Simulation summary

| crystal | case | functional | remark | result |
|---|---|---|---|---|
| AB-type thermal ALD of TiAl (A = TiBr4, B = Al(C2H5)3) on the Al-terminated γ-TiAl(110) surface | doses: 10 Pa for 2 s then 100 Pa for 10 s, with 5 s purges | a mean-field microkinetic model on rev-vdW-DF2 (worse than guessing on published processes) | this model missed its lab check; saturation is unsure, as dense layers rebuild the surface; no growth of TiAl, with solid TiC favoured; that may be false, as this functional puts deposition too far uphill | net Al loading per cycle at T = 200 °C 0.069 atoms/nm²; net Ti loading per cycle at T = 200 °C 0.067 atoms/nm² |
| thermal ALD of RuAl on Al-terminated RuAl(100) from Ru(C6H6)(chd), then AlH3(N(CH3)3) | doses: 10 Pa for 2 s then 100 Pa for 10 s, with 5 s purges, chd: 1,3-cyclohexadiene | a mean-field microkinetic model on RPBE//rev-vdW-DF2 (worse than guessing on published processes) | this model missed its lab check; growth from the precursor alone may be false; the model has no sink for the precursor's carbon, so any that stays limits growth; some by-products' volatility is assumed; the cycles deposit an excess of the co-reactant's metal; the co-reactant alone keeps depositing its own metal | net Al loading per cycle at T = 200 °C 6.7 atoms/nm²; net Ru loading per cycle at T = 200 °C 0.00 atoms/nm²; net Al loading per cycle at T = 300 °C 1400 atoms/nm²; net Ru loading per cycle at T = 300 °C 0.00 atoms/nm²; net Al loading per cycle at T = 400 °C 51000 atoms/nm²; net Ru loading per cycle at T = 400 °C 0.00 atoms/nm² |
| thermal ALD of Al3Sc on Al/Sc-terminated Al3Sc(111) from Sc(Me-amd)Cp2, then Al(CH3)3 | doses: 10 Pa for 2 s then 100 Pa for 10 s, with 5 s purges, Me-amd: N,N'-dimethylacetamidinate | a mean-field microkinetic model on optB88-vdW//rev-vdW-DF2 (worse than guessing on published processes) | this model missed its lab check; the model has no sink for the precursor's carbon, so any that stays limits growth; no growth of Al3Sc, with solid ScN favoured; that may be false, as this functional puts deposition too far uphill | net Al loading per cycle at T = 100 °C 0.00 atoms/nm²; net Sc loading per cycle at T = 100 °C 0.00 atoms/nm²; net Al loading per cycle at T = 200 °C 0.00 atoms/nm²; net Sc loading per cycle at T = 200 °C 0.00 atoms/nm² |
| thermal ALD recipe for NiAl with NiCl2 dosed before Al(CH3CH(CH2)CH3)3 on (110)-oriented, Al/Ni-terminated NiAl | doses: 10 Pa for 2 s then 100 Pa for 10 s, with 5 s purges | a mean-field microkinetic model on RPBE//rev-vdW-DF2 (worse than guessing on published processes) | this model missed its lab check; growth from the precursor alone may be false; no growth of NiAl; that may be false, as this functional puts deposition too far uphill; not yet steady | net Al loading per cycle at T = 200 °C 0.00 atoms/nm²; net Ni loading per cycle at T = 200 °C 0.00 atoms/nm²; net Al loading per cycle at T = 300 °C 0.00 atoms/nm²; net Ni loading per cycle at T = 300 °C 0.00 atoms/nm² |
| thermal ALD of Al3Ta on Al-terminated Al3Ta(110) from TaCp(CO)4, then Al(CH3)3, then H2 | doses: 10 Pa for 2 s then 100 Pa for 10 s then 100 Pa for 10 s, with 5 s purges | a mean-field microkinetic model on r2SCAN+rVV10//rev-vdW-DF2 (worse than guessing on published processes) | this model missed its lab check; the model has no sink for the precursor's carbon, so any that stays limits growth; no growth of Al3Ta, with solid C favoured; that may be false, as this functional puts deposition too far uphill | net Al loading per cycle at T = 200 °C 0.00 atoms/nm²; net Ta loading per cycle at T = 200 °C 0.00 atoms/nm² |
| thermal ALD of RhAl on Al/Rh-terminated RhAl(110) from Rh(Me-amd)(CO)2, then Al(C2H5)3 | doses: 10 Pa for 2 s then 100 Pa for 10 s, with 5 s purges, Me-amd: N,N'-dimethylacetamidinate | a mean-field microkinetic model on r2SCAN+rVV10//rev-vdW-DF2 (worse than guessing on published processes) | this model missed its lab check; growth from the precursor alone may be false; the precursor already loosens a ligand as it lands; the model has no sink for the precursor's carbon, so any that stays limits growth; unlimited, CVD-like growth from an endless supply of gas, off the film's composition, with solid C favoured | net Al loading per cycle at T = 400 °C 2100 atoms/nm²; net Rh loading per cycle at T = 400 °C 120000 atoms/nm² |
| thermal ALD of IrAl on Al/Ir-terminated IrAl(110) from Ir(EtCp)(cod), then AlH3(N(CH3)3) | doses: 10 Pa for 2 s then 100 Pa for 10 s, with 5 s purges, cod: 1,5-cyclooctadiene | a mean-field microkinetic model on rev-vdW-DF2 (worse than guessing on published processes) | this model missed its lab check; the model has no sink for the precursor's carbon, so any that stays limits growth; the cycles deposit an excess of the co-reactant's metal, with solid AlN favoured; the co-reactant alone keeps depositing its own metal | net Al loading per cycle at T = 100 °C 2.0 atoms/nm²; net Ir loading per cycle at T = 100 °C 0.00 atoms/nm² |
| thermal ALD of Al3Ti on Al-terminated Al3Ti(110) from Ti(N(CH3)2)2Cl2, then Al(N(CH3)2)3, then H2 | doses: 10 Pa for 2 s then 100 Pa for 10 s then 100 Pa for 10 s, with 5 s purges | a mean-field microkinetic model on r2SCAN+rVV10//rev-vdW-DF2 (worse than guessing on published processes) | this model missed its lab check; growth from the precursor alone may be false; the model has no sink for the precursor's carbon, so any that stays limits growth; saturation is unsure, as dense layers rebuild the surface; self-limited growth, off the film's composition, with solid TiN favoured; the precursor alone deposits more if its residues can form a compound | net Al loading per cycle at T = 400 °C 0.00 atoms/nm²; net Ti loading per cycle at T = 400 °C 1.3 atoms/nm² |
| CoAl thermal ALD on Al/Co-terminated CoAl(110) using sequential pulses of Co(acac)2, Al(CH3)2Cl and H2 | doses: 10 Pa for 2 s then 100 Pa for 10 s then 100 Pa for 10 s, with 5 s purges, acac: acetylacetonate | a mean-field microkinetic model on rev-vdW-DF2 (worse than guessing on published processes) | this model missed its lab check; the model has no sink for the precursor's carbon, so any that stays limits growth; self-limited growth | net Al loading per cycle at T = 400 °C 1.1 atoms/nm²; net Co loading per cycle at T = 400 °C 1.1 atoms/nm² |
| thermal ALD of CuAl2 on Al-terminated θ-CuAl2(001) from [Cu(Me-amd)]2, then Al(CH3)3 | doses: 10 Pa for 2 s then 100 Pa for 10 s, with 5 s purges, Me-amd: N,N'-dimethylacetamidinate | a mean-field microkinetic model on rev-vdW-DF2 (worse than guessing on published processes) | this model missed its lab check; growth from the precursor alone may be false; the precursor already loosens a ligand as it lands; the model has no sink for the precursor's carbon, so any that stays limits growth; saturation is unsure, as dense layers rebuild the surface; no growth of CuAl2, with solid AlN favoured; that may be false, as this functional puts deposition too far uphill | net Al loading per cycle at T = 100 °C 0.00 atoms/nm²; net Cu loading per cycle at T = 100 °C 0.00 atoms/nm² |